First-principles data

r2SCAN meta-GGA run on Cs₂KEuF₆ [P1̄] finished: splitting between the top valence band and the next same-spin band = 0.00 eV, energy separation between the spin-up and spin-down valence-band maxima = 2.01 eV
r2SCAN+U run on CsCrAs2O7 [P21/c] finished: splitting between the top valence band and the next same-spin band = 0.00 eV
r2SCAN+U run on AcUZrO₆ [P3̄1c] finished: splitting between the top valence band and the next same-spin band = 0.00 eV, energy separation between the spin-up and spin-down valence-band maxima = 1.30 eV
r2SCAN+U run on Ni₃OF₅ [P1] finished: splitting between the top valence band and the next same-spin band = 0.18 eV
r2SCAN+U+rVV10 run on CsCuFe₂Cl₈ [C2/m] finished: splitting between the top valence band and the next same-spin band = 0.02 eV
r2SCAN meta-GGA run on Ho₃ReO₇ [C222₁] finished: splitting between the top valence band and the next same-spin band = 0.20 eV
r2SCAN meta-GGA run on NaSr₃OsO₆ [R3̄c] finished: splitting between the top valence band and the next same-spin band = 0.00 eV
r2SCAN meta-GGA run on Na₂CaPuO₄ [P2/m] finished: splitting between the top valence band and the next same-spin band = 0.12 eV
r2SCAN+U run on MnSc2TeO8 [Cmmm] finished: splitting between the top valence band and the next same-spin band = 0.24 eV
r2SCAN+U+rVV10 run on MnGa₂Cl₈ [C2/m] finished: splitting between the top valence band and the next same-spin band = 0.13 eV
r2SCAN+U run on K2ZnMnF6 [Fm-3m] finished: splitting between the top valence band and the next same-spin band = 0.32 eV
r2SCAN meta-GGA run on CuNiSbS₄ [Imma] finished: splitting between the top valence band and the next same-spin band = 0.00 eV
r2SCAN+U run on SrVSiO₅ [C2/c] finished: splitting between the top valence band and the next same-spin band = 0.05 eV
r2SCAN meta-GGA run on Sr₂AlTiS₅ [Cmc2₁] finished: splitting between the top valence band and the next same-spin band = 1.72 eV
r2SCAN+rVV10 run on Rb2NaNpCl6 [P21/c] finished: splitting between the top valence band and the next same-spin band = 0.00 eV
r2SCAN+U run on Tl₂CrF₅ [P4/mmm] finished: splitting between the top valence band and the next same-spin band = 0.34 eV
r2SCAN+U+rVV10 run on K₂PbMnI₆ [R3̄] finished: splitting between the top valence band and the next same-spin band = 0.05 eV
r2SCAN meta-GGA run on LiIrF₅ [C2/c] finished: splitting between the top valence band and the next same-spin band = 0.00 eV
r2SCAN meta-GGA run on Ba₄GaIr₂O₁₀ [Cmc2₁] finished: splitting between the top valence band and the next same-spin band = 0.00 eV
r2SCAN+U+rVV10 run on Na2Mn2(C2O4)(SO3)2·2H2O [C2/c] finished: splitting between the top valence band and the next same-spin band = 0.00 eV
r2SCAN meta-GGA run on LaAcNpN4 [I4mm] finished: splitting between the top valence band and the next same-spin band = 0.00 eV
r2SCAN+rVV10 run on RbNa₂PuBr₆ [R3] finished: splitting between the top valence band and the next same-spin band = 0.19 eV, energy separation between the spin-up and spin-down valence-band maxima = 1.69 eV
r2SCAN meta-GGA run on zircon-type PaSiO₄ finished: splitting between the top valence band and the next same-spin band = 0.02 eV
r2SCAN+U run on Sr3NiOs2O9 [P-3m1] finished: splitting between the top valence band and the next same-spin band = 0.00 eV